Computed values

Within r2SCAN+rVV10, a gain peak (mostly the O-H stretch of weakly hydrogen-bonded OH bonded to Si; the lower in wavenumber of 2 such) in the infrared difference spectrum (after less before, reacting groups only, field normal to the surface, 20 cm-1 line width) of the step O-H* + BCl3 → O-BCl2* + HCl on α-cristobalite SiO2(101) surface with 4.9 single silanol groups per nm² (1.6 nm² cell) (remark: such values missed their lab check in r2SCAN+rVV10; the product may have lower forms) is found to have a harmonic vibrational wavenumber ν̃ of 3689 cm⁻¹.